Q: What does hybrid DFT (HSE06) give for Li2PbGeS3Se [Cm] (+1% biaxial strain in the (010) plane)?
A: The computed minimum vertical band gap is 3.021 eV.

Q: What does GW (G0W0@PBE) give for cubic perovskite CsHgF3 [Pm-3m] (-3.6% biaxial strain in the (111) plane, other dimensions held)?
A: The computed minimum vertical band gap is 5.292 eV.

Task: estimate the evGW@r2SCAN result for B3PAsSb [P3m1].
Answer: computed minimum vertical band gap 2.408 eV

Task: estimate the hybrid DFT (HSE06) result for CuGa3As2Te2 [P-4m2] (biaxially strained by -0.5% in the (110) plane).
Answer: computed minimum vertical band gap 0.964 eV

Q: What does hybrid DFT (HSE06) give for ZrAuGa [F-43m] ([001] axis strained uniaxially by +1.5%)?
A: The computed minimum vertical band gap is 0.949 eV.

Q: What does PBEsol0 give for LaYO4 [P1] (biaxially strained by +4.5% in the (010) plane)?
A: The computed minimum vertical band gap is 5.460 eV, the E_strain is 30.83 meV atom⁻¹ and the direction-averaged in-plane stress σ_ip (positive for tension) is 7.111 GPa.

Q: What does DFT (r2SCAN) give for hexagonal LiZnSb [P63mc]?
A: The computed minimum vertical band gap is 0.818 eV.

Task: estimate the HSE03 result for LiCaN [P4_2/mmc].
Answer: computed minimum vertical band gap 2.247 eV

Q: What does HISS+SOC give for ordered K0.5Rb0.5AlS2 [Pm]?
A: The computed minimum vertical band gap is 4.897 eV.

Task: estimate the SOGGA11-X result for MgCaS2 [R-3m].
Answer: computed minimum vertical band gap 6.631 eV

Q: What does r2SCAN+rVV10 give for LiScPb2O6 [R3]?
A: The computed minimum vertical band gap is 1.597 eV.

Task: estimate the DFT (LDA) result for rubidium azide (RbN3) [P4/mmm] (fixed KN3 cell).
Answer: computed minimum vertical band gap 3.665 eV